DFT results

Formula; Symmetry; System; Method; Remark; Result
bismuth chloride; -; 2D form, uniaxial strain of -0.8% in the sheet plane, transverse to the shortest primitive vector; DFT-LDA; doubtful; hole mass (harmonic mean over directions) 3.229 m_e
SiGe3; Cmcm; -; GGA-PBE; doubtful: the gap is so narrow that the bands may be inverted; hole mass (harmonic mean over directions) 0.100 m_e
InSc3O6; R3; -; GGA-PBEsol; -; hole mass (harmonic mean over directions) 2.165 m_e
rhombohedral SnBi2PbO6; R3, rhombohedral; +2% biaxial strain parallel to (10-10); DFT-LDA; -; "hole mass (harmonic mean over directions) 1.360 m_e; energy relative to the unstrained cell 1.000 meV/atom; mean in-plane stress, positive in tension 0.695 GPa"